With harmonic transition-state theory on RPBE//rev-vdW-DF2, we obtain for the reaction Mo((CH3)3CN)2(N(CH3)2)2* → Mo((CH3)3CN)(N(CH3)2)2* + (CH3)3CN* on Mo(110) precovered with 4.6 NH per nm² (1.75 nm² cell) (remark: may be too fast, as any rise to the separated fragments isn't counted; the reactant is unbound in this method, so this means little) a log10 of the forward rate constant in s⁻¹ (200 °C) of 8.5, a log10 of the forward rate constant in s⁻¹ (300 °C) of 9.4 and a log10 of the forward rate constant in s⁻¹ (400 °C) of 10.1. With harmonic transition-state theory on optB88-vdW//rev-vdW-DF2, we obtain for the reaction ScCpCl* → Sc(Cp)* + Cl* on Sc/Si-terminated ScSi(010) (axes c < a < b) (remark: the same calculation in rev-vdW-DF2 missed its lab check on barriers; the program warned about an electronic state) a log10 of the forward rate constant in s⁻¹ (200 °C) of 3.9, a log10 of the forward rate constant in s⁻¹ (300 °C) of 5.5, a log10 of the forward rate constant in s⁻¹ (400 °C) of 6.6 and a log10 of the backward rate constant in s⁻¹ (300 °C, per site at unit coverages) of 12.0.